Simulation summary

Zr21S8 (I4/m), (100) surface plane | r²SCAN | surface energy 1.6 J/m2